First-principles data

hybrid DFT (HSE06) run on KCu3Te3 [#148] finished: formation enthalpy = -0.4 eV/atom
r²SCAN+rVV10 run on HgIn2Ga2As4S [#160] finished: formation enthalpy = -0.3 eV/atom